First-principles data

Ti2Pd3 in C2/m, point defect In_Ti, on 1 of 12 sublattice sites by PBEsol => electronic density of states near the Fermi level (within about 0.4 eV) 0.824 states/eV per atom
Ti3Pd4 in R-3, neutral point defect V_Pd (8-fold site), simulation box of 28 atoms by HISS => electronic density of states near the Fermi level (within about 0.4 eV) 0.513 states/eV per atom
Zr4CO in Pnc2, neutral point defect V_O, simulation box of 24 atoms by r2SCAN => electronic density of states near the Fermi level (within about 0.4 eV) 0.723 states/eV per atom
Zr2TiAl3 in P63/mmc, neutral Zr-on-Ti antisite, 36-atom cell by r²SCAN+SOC => electronic density of states near the Fermi level (within about 0.4 eV) 0.846 states/eV per atom
MgZrAu6 in C2/m by HISS => electronic density of states near the Fermi level (within about 0.4 eV) 0.274 states/eV per atom
Y2IrNi3As4 in P-4m2 by mBEEF => electronic density of states near the Fermi level (within about 0.4 eV) 0.472 states/eV per atom
Sr4Ru2CoNiSi4 in I-42m by r2SCAN => electronic density of states near the Fermi level (within about 0.4 eV) 0.540 states/eV per atom, G_VRH 30.22 GPa, polycrystalline Young's modulus (Hill) 71.95 GPa, enthalpy of mixing ΔH_mix from the P-4m2 end members Sr2RuCoSi2 and Sr2RuNiSi2 -1.240 meV/atom, isotropic Poisson ratio (VRH) 0.190, longitudinal acoustic velocity (polycrystalline average) 4.197 km/s
gamma-Nb4N3 in I4/mmm, point defect Co_Nb (5-fold site), on 1 of 20 sublattice sites by r2SCAN => electronic density of states near the Fermi level (within about 0.4 eV) 0.385 states/eV per atom, electron spin polarization in an energy window around E_F -0.06 %, total spin moment m_s of the cell 2.187 μB, maximum local spin moment 2.014 μB
Ni2CuAl3 in P21/m, neutral Cu-on-Ni antisite (site 2 of 2), 24-atom cell by PBEsol => electronic density of states near the Fermi level (within about 0.4 eV) 0.270 states/eV per atom
AuNi5Se8 in I-4m2, point defect Bi_Se (next to 1 Au and 3 Ni), on 1 of 16 sublattice sites by r²SCAN+SOC => electronic density of states near the Fermi level (within about 0.4 eV) 0.580 states/eV per atom
Ta5W2CN6 in P3m1, point defect Ti_W (site 2 of 2), dopant: Ti, 25% by r2SCAN => electronic density of states near the Fermi level (within about 0.4 eV) 0.291 states/eV per atom
Cu3AsS4 in P-43m by LDA => electronic density of states near the Fermi level (within about 0.4 eV) 0.385 states/eV per atom
Mg2ScPd3 in P4/mmm, neutral H interstitial, 24-atom cell by WC => electronic density of states near the Fermi level (within about 0.4 eV) 0.431 states/eV per atom
BaAuAl6 in P4/mmm, neutral point defect Al_i, simulation box of 32 atoms by r2SCAN => electronic density of states near the Fermi level (within about 0.4 eV) 0.257 states/eV per atom
RuCuZn2 in P4/mmm, neutral point defect V_Cu, simulation box of 32 atoms by vdW-DF-cx => electronic density of states near the Fermi level (within about 0.4 eV) 0.422 states/eV per atom
ZrTiPd2Cu2Al2 in P-4m2, neutral Ti-on-Zr antisite, 32-atom cell by r²SCAN+D3(BJ) => electronic density of states near the Fermi level (within about 0.4 eV) 0.447 states/eV per atom